At the r2SCAN level, Al1 Ga3 P3 Sb1 (#25) (remark: doubtful) shows a CBM effective mass of 0.19 mₑ.
At the PBE level, a (100)-oriented tetragonal rutile vanadium(IV) oxide surface (6.9 Å thin film) shows a workfunction of 5.8 eV. Experiment gives VO2 (P21/c) a work function of 4.81 eV.
According to PBEsol, Al4 Ge1 O8 (#12) has a formation energy from the elements of -2.7 eV atom⁻¹.
According to LDA, C2 Ge1 Si3 (#44) (remark: doubtful: it includes the strain energy of another functional's geometry) has a formation energy from the elements of 0.1 eV atom⁻¹.